First-principles data

mTASK predicts that cadmium silicon phosphide (space group I-42d) (-2.4% strain along the [110] axis, no transverse cell relaxation) has a hole mass (harmonic mean over directions) of 0.360 m_e. Experimentally, unstrained CdSiP2 (chalcopyrite, I-42d) has a hole mass of 0.7 m_e.